Computed values

1. Au3NbSe2Te2 [Cmm2]: evGW0@r2SCAN calculated min. direct gap 1.871 eV